SnSeS (P21/c), (100) surface by r²SCAN+rVV10 → specific surface energy 0.13 J/m^2
SrWN3 (P21/c) by DD-RSH-CAM with spin-orbit coupling → theoretical band-gap energy 1.82 eV
La<sub>2</sub>SnO<sub>5</sub> (Pnma, orthorhombic) by HSE06 → theoretical band-gap energy 4.56 eV
Al4B6O15 (R3) by HSE06 → HSE06 lattice thermal conductivity along the most conductive direction at 300 K 22.16 W/mK